First-principles data

According to HSE06 ΔSCF on r2SCAN geometries, the O atom (of those within 4 Å) whose 1s level changes most at interstitial H (charge -1) in amorphous Ga-Zn mixed oxide with a molar Ga-to-Zn ratio of 1:5 (remark: not checked against measurements; a learned potential made the glass; some sites include a lasting rearrangement of the glass; most sites probably have a lower form) has an O 1s XPS BE shift variability between sites (1 SD, n = 27) of 0.50 eV.